Q: What does our DFT code (LDA) give for AlP on +0%-strained Ga3InAs4 (cation first) (remark: positive if it keeps its carrier in the second material)?
A: The offset between the valence band maxima is 0.604 eV and the conduction-band offset ΔEc is 0.520 eV.

Q: What does HSE06 with PBE spin-orbit shift and PBE potential alignment give for Al3GaP2As2 on Ga4PAs3 at +0% strain, cation first (remark: positive if it keeps its carrier in the second material)?
A: The offset between the valence band maxima is 0.479 eV and the conduction-band offset ΔEc is -0.279 eV.

Task: estimate the VASP (LAK) result for GaInSb2 on +0.9%-strained In2PAs (cation first) (remark: positive if it keeps its carrier in the second material).
Answer: offset between the valence band maxima -1.05 eV and conduction-band offset ΔEc 0.217 eV

Q: What does our DFT code (PBE) give for GaIn3P4 on +2.5%-strained GaAs (cation first) (remark: positive if it keeps its carrier in the second material)?
A: The offset between the valence band maxima is 0.423 eV and the conduction-band offset ΔEc is 0.290 eV.

Task: estimate the VASP (LAK) result for the MgZnSe2/Ga3InAs4 heterostructure with an anion-first interface and +0% strain in Ga3InAs4 (remark: positive if it keeps its carrier in the second material).
Answer: offset between the valence band maxima 0.990 eV and conduction-band offset ΔEc 0.872 eV

Task: estimate the DFT code (LDA) result for Al4AsSb3 on −1%-strained GaIn3As4 (cation first) (remark: positive if it keeps its carrier in the second material).
Answer: offset between the valence band maxima -0.140 eV and conduction-band offset ΔEc 1.11 eV

Task: estimate the HSE06 with PBE spin-orbit shift and PBE potential alignment result for AlGaAs2 on −0.5%-strained GaAs (cation first) (remark: positive if it keeps its carrier in the second material).
Answer: offset between the valence band maxima 0.282 eV and conduction-band offset ΔEc 0.185 eV

Q: What does VASP (LAK) give for GaInAsSb on In4As3Sb at −1% strain, cation first (remark: positive if it keeps its carrier in the second material)?
A: The offset between the valence band maxima is -0.205 eV and the conduction-band offset ΔEc is 0.0658 eV.

Task: estimate the VASP (LAK) result for MgZn2CdSe4 on +0.8%-strained Ga3InAs4 (cation first) (remark: positive if it keeps its carrier in the second material).
Answer: offset between the valence band maxima 1.45 eV and conduction-band offset ΔEc -0.0341 eV

Q: What does our DFT code (r²SCAN) give for SiGe grown on Ge7Sn under −2.5% strain, with paired Si atoms (remark: positive if it keeps its carrier in the second material)?
A: The offset between the valence band maxima is 0.423 eV and the conduction-band offset ΔEc is 0.206 eV.

Q: What does VASP (LAK) give for cation-first InP on +1.8% strained Ge with Sn–Al pairs (remark: positive if it keeps its carrier in the second material)?
A: The offset between the valence band maxima is 1.15 eV and the conduction-band offset ΔEc is 0.167 eV.

Task: estimate the VASP (PBE) result for InP on GaInAs2 at +0.5% strain, cation first, with Se–Zn pairs (remark: positive if it keeps its carrier in the second material).
Answer: offset between the valence band maxima -0.139 eV and conduction-band offset ΔEc 0.973 eV